1. KLiH2S2 (P-4m2): DFT-PBEsol cell volume per atom 19.3 Å^3/atom